Calculated properties

formula & space group & functional & result \\
\hline
rhombohedral La$_{6}$SeCl$_{8}$ & R-3, No. 148 & r²SCAN+rVV10 & lanthanum electric field gradient (V$_{zz}$) -4.70 ×10²¹ V/m²; EFG asymmetry parameter η at the La site 0.37; La quadrupolar coupling magnitude 23.4 MHz; highest La NQR frequency 4.95 MHz \\
tetragonal Ag-Zn compound Ag$_{3}$Zn & I4/mmm, No. 139 & r2SCAN & interband ε$_{2}$ at 3 eV 5.8; interband ε$_{2}$ at 5 eV 3.7 \\
Y3Mg2TiS8 & R-3m & r2SCAN & shear modulus G 27.1 GPa; Young's modulus 71.9 GPa; Poisson ratio 0.33; ρ 3.13 g cm⁻³; B 69.0 GPa; universal elastic anisotropy index 0.37 \\
CePd2Ga & Pnma & r2SCAN & average Ce Bader charge 1.51 e; average Pd Bader charge -0.82 e; average Ga Bader charge 0.13 e \\
monoclinic Sr-Ag-Ga-Al compound Sr$_{2}$Ag$_{6}$GaAl & C2/m, No. 12 & r2SCAN & ρλ along the worst axis 27.0 ×10⁻¹⁶ Ω m² \\
rhombohedral mercury manganese telluride HgMnTe$_{2}$ & R3m, No. 160 & r²SCAN+rVV10 & electron occupation of the 5d subshell per mercury atom 10; occupied Hg 5d band center relative to the Fermi level -6.23 eV; electron occupation of the 3d subshell per manganese atom 5.5; occupied Mn 3d band center relative to the Fermi level -3.46 eV; electron occupation of the 5s subshell per tellurium atom 1.9; occupied Te 5s band center relative to the Fermi level -11.46 eV \\
trigonal KTa(PO$_{4}$)$_{2}$ & P-3, No. 147 & r2SCAN & formation energy from the elements -2.66 eV atom⁻¹ \\
tetragonal Sc-Zr-Ag compound Sc$_{5}$Zr$_{4}$Ag & P4/mmm, No. 123 & r2SCAN & CIE 1976 lightness 78; colour parameter a* 1; yellowness (b*) 2; C*$_{ab}$ 2 \\
orthorhombic Zr-Ti-Ga compound Zr$_{4}$TiGa$_{3}$ & Pmm2, No. 25 & r2SCAN & formation energy from the elements -0.48 eV atom⁻¹ \\
Ti4NbMn5 & P4/mmm & r2SCAN & reflectance trough wavelength 580 nm; dip reflectance 50 % \\
monoclinic cobalt vanadium telluride Co$_{2}$VTe$_{3}$ & P2$_{1}$/m, No. 11 & r²SCAN+rVV10 & average Co Bader charge 0.04 e; average V Bader charge 1.14 e; average Te Bader charge -0.41 e \\
cubic V$_{2}$Si$_{2}$O$_{7}$ & Fd-3m, No. 227 & r²SCAN+U & E$_{hull}$ 75 meV atom⁻¹; ρ 4.72 g cm⁻³ \\